Task: estimate the r2SCAN meta-GGA result for Al incorporated on the Ir sublattice (Al_Ir) in tetragonal VIr (1/16 substitution).
Answer: lattice constant a 2.732 Å, lattice constant c 3.665 Å, mean distance from the doped site to its 12 nearest neighbours 2.736 Å and change in volume per atom 0.241 %

Q: What does SCAN give for the (100) surface of AlB2PAs2 (space group Imm2) (8.8 Å film) (remark: doubtful: it includes the strain energy of another functional's geometry)?
A: The surface energy is 1.12 J/m².

Q: What does DFT (PBEsol) give for Zr3NiCu2Al3 (space group P-62m)?
A: The volume is 16.0 Å³ per atom.

Q: What does DFT (PBEsol) give for Pd4Bi4TeSe3 (space group R3)?
A: The formation energy is -0.38 eV per atom.

Q: What does SCAN give for a neutral vacant Hf site (Va_Hf) in Hf3Zr3NiBi2 (space group P31m) (27 atoms per supercell, pure elements as reference) (remark: doubtful: it includes the strain energy of another functional's geometry)?
A: The formation energy is 2.94 eV.

Task: estimate the GW (G₀W₀@HSE06) result for a neutral Pt-on-Se antisite (Pt_Se) in HfPtS2Se2 (space group P-3m1) (24 atoms/cell).
Answer: calculated widest gap near the Fermi level 1.054 eV and calculated gap between filled and empty levels 1.054 eV

Task: estimate the HSE06 hybrid DFT result for a neutral vacant O site (Va_O) in Fr2MoOCl5 (space group I4mm) (36 atoms per supercell, pure elements as reference) (remark: doubtful: it includes the strain energy of another functional's geometry).
Answer: formation energy 2.75 eV

Task: estimate the PET-OMAD-S (machine-learned potential) result for Ga5P2Sb3 (space group Imm2).
Answer: formation energy -0.20 eV per atom

Q: What does DFT-LDA give for the (100) face of Co3Ni8 (space group C2/m) (11.3 Å slab)?
A: The work function is 4.53 eV.

Q: What does r2SCAN+D3(BJ) give for a neutral vacant Rb site (Va_Rb) in RbK2Bi (space group Fm-3m) (32 atoms per supercell, pure elements as reference)?
A: The formation energy is 0.91 eV.

Q: What does r2SCAN0 give for Ba incorporated on the Cs sublattice (Ba_Cs) (next to 6 H) in Cs3H2Br (space group P-3m1) (1/12 substitution)?
A: The calculated gap between filled and empty levels is 0.000 eV.

Task: estimate the WC result for Y7CoI12 (space group R-3).
Answer: calculated widest gap near the Fermi level 1.066 eV and calculated gap between filled and empty levels 0.278 eV

Q: What does HSE06 hybrid DFT give for the (010) face of Cd3SSe2 (space group Cc) (19.1 Å slab)?
A: The mean distance to the nearest neighbour is 2.562 Å, the distance between the film's outermost nuclei is 17.53 Å and the shortest distance between two atoms is 2.468 Å.

Q: What does optPBE-vdW give for the (11-20) face of AgMnSe2 (space group R3m) (7.3 Å slab) (remark: not the ground state)?
A: The work function is 5.02 eV.

Task: estimate the DFT (PBEsol) result for Lu4Sn3GeO14 (space group R-3m).
Answer: formation energy -2.66 eV per atom

Task: estimate the HSE06 hybrid DFT result for InAu (space group Pm-3m) (remark: doubtful: it includes the strain energy of another functional's geometry).
Answer: energy of mixing from Au and In in the Im-3m structure -90.83 meV/atom

Task: estimate the r2SCAN+rVV10 result for Sb incorporated on the Te sublattice (Sb_Te) (next to 3 Ba, 2 Ca and 1 Sr) in Ba2SrCaTe4 (space group P2/m) (1/16 substitution).
Answer: substitution energy 2.59 eV

Q: What does HSE06+D3 give for MgS2C2O6F6 (space group R-3) (remark: doubtful)?
A: The hole mass (harmonic mean over directions) is 8.585 m_e.

Task: estimate the rev-vdW-DF2 result for the (10-10) face of KSrSb (space group P6_3/mmc) (10.0 Å slab).
Answer: calculated band gap 0.00 eV

Task: estimate the r2SCAN meta-GGA result for a neutral vacant S site (Va_S) (site 1 of 10) in V3S5 (space group P1) (32 atoms/cell) (remark: doubtful).
Answer: net spin moment of the cell 9.975 μB and largest spin moment on one atom 2.081 μB

Task: estimate the r2SCAN meta-GGA result for Rb2NbCl4Br2 (space group I4/mmm).
Answer: lattice constant a 7.219 Å, lattice constant c 10.35 Å, density 3.482 g/cm³, mean distance to the nearest neighbour 2.716 Å and mean distance from Rb to its 12 nearest neighbours 3.628 Å

Q: What does HISS+SOC give for the (100) surface of In6Ga2Bi (space group C2/m) (9.6 Å film) (remark: doubtful: it includes the strain energy of another functional's geometry)?
A: The surface energy is 0.38 J/m².

Q: What does HSE06 hybrid DFT give for Sb substituting for Te (site 1 of 2) in Cd4HgS3Te2 (space group Cm) (1 in 6) (remark: doubtful: it includes the strain energy of another functional's geometry)?
A: The substitution energy is 1.72 eV.

Q: What does r2SCAN meta-GGA give for a (001) film of CaSn2Te3 (about 13 Å thick ({110} on the underlying cubic axes))?
A: The calculated smallest direct gap is 0.394 eV.